Calculated properties

formula, symmetry, case, functional, remark, result
Mg2Ti3O8 (magnesium titanium oxide), P63mc, -, HSE06, -, computed largest gap near EF 4.324 eV; computed energy gap between occupied and unoccupied states 4.324 eV
SnPbSe2 (tin lead selenide), -, ultrathin sheet, GGA-PBEsol, -, mixing enthalpy ΔH_mix with respect to SnSe and PbSe in the same 2D structure 2.043 meV/atom
InAlAsSb, R3m, "(11-20)-oriented surface, film 8.7 angstroms in thickness", PBE+D3, doubtful: it includes the strain energy of another functional's geometry, surface energy per unit area 0.68 J m⁻²
tetragonal lead(II) titanate, P4mm, "Cl replacing O (Cl_O) (next to 1 Ti), doped with 8.33% chlorine", PBEsol+U, -, net spin magnetic moment per cell 1 μ_B; maximum local spin moment 0.599 μ_B
V2MoO8 (vanadium molybdenum oxide), -, "Sn replacing vanadium (Sn_V) (site 2 of 2) in a sheet, 1 out of 6", HSE06, doubtful, CBM depth below vacuum 6.73 eV
rucklidgeite (PbBi2Te4), R-3m, "sheet, 2 layers", rev-vdW-DF2, -, computed Eg (direct) 0.593 eV
cubic cesium hexaiodozirconate, -, "Sb replacing Zr (Sb_Zr), 1 out of 4", GGA-PBEsol, -, ΔE_sub 3.73 eV
Co2NiSi6, I4/mmm, "(100) surface, 5.7 Å film", GGA-PBE, -, avg. NN distance rNN 2.305 Å; film thickness measured between the outermost atomic centers 3.801 Å; closest atom–atom distance 2.286 Å
ordered W0.75Mo0.25Si2, P2/m, -, GGA-PBEsol, -, enthalpy of formation -0.49 eV per atom
BaSrZr2O6 (barium strontium zirconium oxide), Amm2, -, GGA-PBE, -, volume 14.7 Å³/atom
Mo-Al compound MoAl12, Im-3, "(001)-oriented surface, film 3.8 angstroms in thickness", LDA, doubtful: it includes the strain energy of another functional's geometry, surface energy per unit area 1.43 J m⁻²
wurtzite tin monocarbide, P63mc, -, HSE06@PBE, -, computed Eg 1.74 eV
BaCaW2O8 (barium calcium tungsten oxide), I-4, "In replacing Ca (In_Ca), 1 out of 4", r²SCAN, -, lattice constant a 5.475 Å; length of lattice vector c 12.00 Å; average bond length at the dopant site (8 nearest neighbors) 2.575 Å; relative variation of the volume per atom 0.240 %
TiHf2O6 (titanium hafnium oxide), C222, "Ag replacing Hf (Ag_Hf), doped with 25% silver", LDA+U, -, computed largest gap near EF 2.484 eV; computed energy gap between occupied and unoccupied states 0.000 eV
molybdenum(IV) selenide (MoSe2), P63/mmc, "Bi replacing Mo (Bi_Mo), doped at 1 in 8, biaxially strained by -3% in the (0001) plane", vdW-DF-C09, doubtful, net spin magnetic moment per cell 0.001 μ_B; maximum local spin moment 0.000 μ_B
half-Heusler YNiSb, -, "neutral vacancy on the Sb sublattice (V_Sb), 24 atoms per supercell", r²SCAN, -, average nearest-neighbor outward relaxation at the defect site 0.161 Å; maximum host-atom displacement 0.161 Å
Mg2TiGeO6, R3, -, GGA-PBE, -, computed largest gap near EF 3.192 eV; computed energy gap between occupied and unoccupied states 3.192 eV
aluminium nitride (AlN), -, "(10-10)-oriented surface, film 5.4 angstroms in thickness", GGA-PBEsol, -, avg. NN distance rNN 1.795 Å; film thickness measured between the outermost atomic centers 3.511 Å; closest atom–atom distance 1.774 Å
zircon-type lutetium(III) phosphate, -, "neutral O self-interstitial (O_i), supercell size: 36 atoms, reference: pure elements", MACE-MPA-0 (machine-learned potential), -, defect formation enthalpy ΔHf 2.47 eV
Ga3SbS4, I4/mmm, "(100)-oriented surface, film 5.5 angstroms in thickness", LDA, doubtful, D(E) averaged from about 0.2 eV below to about 0.2 eV above EF 0.358 states/eV per atom
Pt3Te3SeS2, R3, -, GGA-PBEsol, -, volume 20.8 Å³/atom
TiBrCl, P4/nmm, -, GGA-PBE, -, computed Eg 0.87 eV
Si3As4, P-43m, -, PET-OMAD-S (machine-learned potential), -, bulk modulus K 61 GPa
SnGeS2Se2, Pm, -, HSE06@PBE, -, computed Eg (direct) 1.076 eV